| formula | space group | theory | result |
|---|---|---|---|
| MgZrIr4Zn2 | P4/mmm | r2SCAN | Bader partial charge averaged over Mg sites 1.62 e; Bader partial charge averaged over Zr sites 1.80 e; Bader partial charge averaged over Ir sites -1.12 e; Bader partial charge averaged over Zn sites 0.52 e |
| AgSi2BO6 | C2/c | r2SCAN | VB1–VB2 splitting 0.19 eV |
| C17H10F5FeNO | P21 | r2SCAN+rVV10 | electric field gradient Vzz at N -8.13 ×10²¹ V/m²; asymmetry parameter η of the N EFG tensor 0.26; size of the N NMR quadrupolar coupling CQ 4.02 MHz; N NQR frequency ν_NQR (highest line) 3.27 MHz; electric field gradient Vzz at Fe 11.3 ×10²¹ V/m²; asymmetry parameter η of the Fe EFG tensor 0.37 |
| Ba8RhP3Cl4 | R-3m | r2SCAN+rVV10 shifted to the HSE06 gap | computed absorption onset relative to the band gap 0.16 eV; lowest photon energy with direct absorption coefficient α_dir ≥ 10 μm⁻¹ 2.11 eV; α at 589 nm (direct transitions only) 9.4 per μm; η_max of an ideal 0.5 μm thick solar cell (direct transitions only) 20.6 % |
| Rb2CmO3 | C2/m | r2SCAN | total moment μ_tot 6 μB per formula unit; saturation magnetization 0.62 T; electron spin polarisation at εF 100 % |
| Y2IrGa2 | C2/m | r2SCAN | elastic tensor component C46 2.4 GPa |
| C11H16BrN | P21 | r2SCAN+rVV10 | volume 9 Å3/atom |
| Eu3BN3 | P4/mmm | r2SCAN | B–N nearest-neighbor distance 1.36 Å; Eu–N nearest-neighbor distance 2.34 Å |